{"formula": "amorphous silicon oxycarbide with 9% C and no H (modelled as Si42C10O64)", "case": "reaction Si-O + HF → Si-F + H-O of one molecule with one Si-O bond, at one 1.7 Å bond picked for a low transition state, with the attacked Si bonded to 3 O and 1 C, and the leaving O to 2 Si at an angle of 125° to the bond", "xc": "transition-state theory on r2SCAN+rVV10", "remark": "not checked against measurements; the glass is a bond-switching model; no tunnelling or back reaction", "log10 of the frequency factor in s⁻¹ at 25 °C, zero-point term included": 13.1, "base-10 logarithm of the unimolecular rate constant in s⁻¹ for reaction of the pre-reactive complex at 400 °C": 9.4, "log10(r/s⁻¹) for the per-bond rate r at 400 °C and an equilibrium gas pressure of 1 bar": 6.0, "log10 of the frequency factor in s⁻¹ at 400 °C, zero-point term included": 12.3, "base-10 logarithm of the unimolecular rate constant in s⁻¹ for reaction of the pre-reactive complex at 900 °C": 10.4, "log10(r/s⁻¹) for the per-bond rate r at 900 °C and an equilibrium gas pressure of 1 bar": 5.9}
{"formula": "α-cristobalite SiO2(101) with 4.9 single silanols per nm²", "case": "O atom (in Cl3H2MoO2; bonded to H and Mo; donating an H bond to O; one of 2 alike) of the adsorbed product of the step O-MoOCl3* + H2O → O-MoCl3(OH)2* (earlier: MoOCl4 binds at O-H and loses Cl as HCl), coverage 0.61 per nm²", "xc": "HSE06 ΔSCF on r2SCAN+rVV10 geometries", "remark": "its lab check passed, but had no case like this; the product may have lower forms", "EB(O 1s) (adsorbate-free surface E_vac = 0, calibrated to one experimental line) [eV]": 537.95, "O 1s binding energy shift relative to the substrate peak [eV]": -0.01}
{"formula": "the gas-phase dissociative ionization e⁻ + TiH3(SH) → TiH2(SH)⁺ (rearranged) + H + 2 e⁻", "xc": "PBE0-D3(BJ)//ωB97X-D3(BJ)", "remark": "not checked against measurements", "thermodynamic threshold (T = 0 K) [eV]": 9.26}
{"formula": "twin boundary on the (011) plane of MnP-type NiSi", "xc": "r²SCAN", "remark": "not checked against measurements", "GB energy [J/m2]": 0.279, "interfacial excess volume per unit area [Å]": 0.04}